DFT results

The recoil ejection of TiH from the surface of clean TiN(100) surface after addition of 8.4 H/nm² (kick along the outward normal to the group TiH as a whole, which has 4 Ti-N and 1 Ti-H bonds to the surface and whose Ti lies 2.78 Å below the highest atom, 0.71 nm² cell at 0 K, one trajectory after a recoil of 8.8 eV) was studied in r2SCAN molecular dynamics, where its instantaneous restoring force experienced by the TiH moiety at time 8.8 fs equals 2.89 eV/Å, its instantaneous restoring force experienced by the TiH moiety at time 19.1 fs equals 3.51 eV/Å, its instantaneous restoring force experienced by the TiH moiety at time 29.49 fs equals 3.65 eV/Å, its instantaneous restoring force experienced by the TiH moiety at time 42.99 fs equals 2.93 eV/Å, its instantaneous restoring force experienced by the TiH moiety at time 60.99 fs equals 1.46 eV/Å and its instantaneous restoring force experienced by the TiH moiety at time 81.99 fs equals 0.88 eV/Å.